Se2 V1 in P-6m2, No. 187, 2D slab, number of layers: 2
functional: r2SCAN+D3(BJ)
E_vac − E_CBM: 5.3 eV

Cu1 F6 K1 Na1 Rb1 in F-43m, No. 216
functional: DFT-HSE06
largest local spin magnetic moment μ_spin: 1.244 μB

Co4 Ge6 Mn1 (0 0 1) in I-42m, No. 121, 8.5 Å slab
functional: DFT-PBEsol
surface formation energy: 1.7 J m-2

Nb2 O5 in P-1, No. 2, Sn incorporated on the Nb sublattice, 1 in every 8 substituted
functional: DFT-HSE06
calculated largest gap near EF: 2.444 eV
calculated energy of the lowest unoccupied state relative to the highest occupied state: 2.444 eV
net μ_spin per cell: 1 μB
largest local spin magnetic moment μ_spin: 0.844 μB
measured: undoped Nb2 O5 (phase not stated): band gap 3.48 eV